Calculated properties

| crystal | symmetry | system | functional | remark | result |
|---|---|---|---|---|---|
| cadmium metaarsenate | No. 162 | - | WC | - | theoretical band gap E_g 2.08 eV |
| Ba2LaNa3O6 (barium lanthanum sodium oxide) | No. 123 | - | MACE-MPA-0 (machine-learned potential) | - | cell volume per atom 18.1 Å³/atom |
| ordered Cd0.25Zn0.75Se0.5Te0.5 | No. 6 | +2.4% (001) biaxial strain, out-of-plane dimension fixed | HSE06@PBE | - | theoretical lowest direct band-gap energy E_dir 1.308 eV |
| MoS2 | - | sheet, +1.6% uniaxial strain in its plane, at right angles to a shortest lattice vector, other dimensions held | DFT-PBE | without LO-TO splitting | highest-frequency Γ mode without LO–TO splitting 455 cm^-1 |